Simulation summary

rev-vdW-DF2 predicts that a neutral scandium-on-rhodium antisite defect (Sc$_\text{Rh}$) in Mg-Sc-Rh-Pt compound MgScRhPt (F$\bar{4}$3m) (32-atom cell) has a density of states within about 0.4 eV of the Fermi energy of 0.431 states/eV per atom.